Q: What does DFT (r2SCAN) give for InAs (F-43m) with Cd on 6.25% of the In sites (1.1×10²¹ cm⁻³) (periodic array of neutral dopants, at the undoped r2SCAN+rVV10 lattice, no spin-orbit coupling) (remark: the same calculation in HSE06 missed its lab check)?
A: The calculated change in the band gap (undoped host with as many holes in jellium) is 0.021 eV, the rise of the absorption edge (undoped host with as many holes in jellium) is 0.573 eV, the optical effective mass (undoped host with as many holes in jellium) is 0.504 m_e and the unscreened plasma energy (undoped host with as many holes in jellium) is 1.74 eV.

Q: What does HSE06 on r2SCAN geometries give for InP:Te (F-43m, N_Te = 6.1×10²⁰ cm⁻³, 3.12% of P sites) (periodically repeated neutral impurity, at the pure host's r2SCAN+rVV10 lattice constants, SOC not included) (remark: this method missed its lab check)?
A: The calculated change in the band gap (undoped host with as many electrons in jellium) is -0.034 eV.

Q: What does DFT (r2SCAN) give for GaAs:Sn (F-43m, N_Sn = 3.4×10²⁰ cm⁻³, 1.56% of Ga sites) (neutral dopants in a periodic supercell, undoped r2SCAN lattice parameters, without SOC) (remark: the same calculation in HSE06 missed its lab check)?
A: The calculated change in the band gap (undoped host with as many electrons in jellium) is -0.002 eV.

Q: What does DFT (r2SCAN) give for SnO2 (P42/mnm) heavily doped with Ta to 1.7×10²¹ cm⁻³ (6.25% substitution of Sn) (neutral dopants in a periodic supercell, undoped r2SCAN lattice parameters, without SOC) (remark: the same calculation in HSE06 missed its lab check)?
A: The calculated change in the band gap (undoped host with as many electrons in jellium) is -0.012 eV, the rise of the absorption edge (undoped host with as many electrons in jellium) is 1.813 eV, the optical effective mass (undoped host with as many electrons in jellium) is 0.453 m_e and the unscreened plasma energy (undoped host with as many electrons in jellium) is 2.29 eV.

Task: estimate the HSE06 on r2SCAN geometries result for SnO2 (P42/mnm) heavily doped with As to 1.7×10²¹ cm⁻³ (6.25% substitution of Sn) (neutral dopants in a periodic supercell, undoped r2SCAN lattice parameters, without SOC) (remark: this method missed its lab check).
Answer: calculated change in the band gap (undoped host with as many electrons in jellium) -0.156 eV, rise of the absorption edge (undoped host with as many electrons in jellium) 1.752 eV, optical effective mass (undoped host with as many electrons in jellium) 0.418 m_e and unscreened plasma energy (undoped host with as many electrons in jellium) 2.38 eV

Q: What does HSE06 on r2SCAN geometries give for Si (Fd-3m) substitutionally doped with 1.5×10²¹ cm⁻³ Te (3.12 at.%) (neutral dopants in a periodic supercell, undoped r2SCAN lattice parameters, without SOC) (remark: this method missed its lab check)?
A: The calculated change in the band gap (undoped host with as many electrons in jellium) is -0.100 eV, the optical effective mass (undoped host with as many electrons in jellium) is 0.351 m_e and the unscreened plasma energy (undoped host with as many electrons in jellium) is 3.49 eV.

Task: estimate the TASK on r2SCAN geometries result for P63mc GaN containing 2.7×10²¹ cm⁻³ of Be_Ga substitutional defects (6.25% of Ga sites) (neutral dopants in a periodic supercell, undoped r2SCAN lattice parameters, without SOC) (remark: the same calculation in HSE06 missed its lab check).
Answer: calculated change in the band gap (undoped host with as many holes in jellium) 0.077 eV, rise of the absorption edge (undoped host with as many holes in jellium) 0.566 eV, optical effective mass (undoped host with as many holes in jellium) 1.40 m_e and unscreened plasma energy (undoped host with as many holes in jellium) 1.64 eV

Task: estimate the HSE06 on r2SCAN geometries result for P63mc ZnO containing 2.6×10²¹ cm⁻³ of Sc_Zn substitutional defects (6.25% of Zn sites) (neutral dopants in a periodic supercell, undoped r2SCAN lattice parameters, without SOC) (remark: this method missed its lab check).
Answer: calculated change in the band gap (undoped host with as many electrons in jellium) -0.273 eV, rise of the absorption edge (undoped host with as many electrons in jellium) 1.819 eV, optical effective mass (undoped host with as many electrons in jellium) 0.531 m_e and unscreened plasma energy (undoped host with as many electrons in jellium) 2.62 eV

Q: What does LAK on r2SCAN geometries give for rhombohedral (R3m) InGaZnO4 in which 6.25% of the Zn is replaced by Lu ([Lu] = 7.7×10²⁰ cm⁻³) (Ga/Zn layer-ordered crystal, periodic neutral dopants, pristine r2SCAN cell, no SOC) (remark: the same calculation in HSE06 missed its lab check)?
A: The calculated change in the band gap (undoped host with as many electrons in jellium) is 0.010 eV, the rise of the absorption edge (undoped host with as many electrons in jellium) is 0.990 eV, the optical effective mass (undoped host with as many electrons in jellium) is 0.393 m_e and the unscreened plasma energy (undoped host with as many electrons in jellium) is 1.64 eV.

Task: estimate the LAK on r2SCAN geometries result for SnO2 (P42/mnm) heavily doped with Sb to 1.1×10²¹ cm⁻³ (4.17% substitution of Sn) (neutral dopants in a periodic supercell, undoped r2SCAN lattice parameters, without SOC) (remark: the same calculation in HSE06 missed its lab check).
Answer: calculated change in the band gap (undoped host with as many electrons in jellium) -0.002 eV, rise of the absorption edge (undoped host with as many electrons in jellium) 1.446 eV, optical effective mass (undoped host with as many electrons in jellium) 0.407 m_e and unscreened plasma energy (undoped host with as many electrons in jellium) 1.97 eV

Q: What does LAK on r2SCAN geometries give for GaAs (F-43m) with 6.25% of the As atoms replaced by Te (1.4×10²¹ cm⁻³) (neutral dopants in a periodic supercell, undoped r2SCAN lattice parameters, without SOC) (remark: the same calculation in HSE06 missed its lab check)?
A: The calculated change in the band gap (undoped host with as many electrons in jellium) is -0.011 eV.

Task: estimate the TASK on r2SCAN geometries result for GaN (P63mc) with Be on 2.08% of the Ga sites (9.2×10²⁰ cm⁻³) (periodic array of neutral dopants, at the undoped r2SCAN lattice, no spin-orbit coupling) (remark: the same calculation in HSE06 missed its lab check).
Answer: calculated change in the band gap (undoped host with as many holes in jellium) 0.028 eV, rise of the absorption edge (undoped host with as many holes in jellium) 0.263 eV, optical effective mass (undoped host with as many holes in jellium) 1.41 m_e and unscreened plasma energy (undoped host with as many holes in jellium) 0.945 eV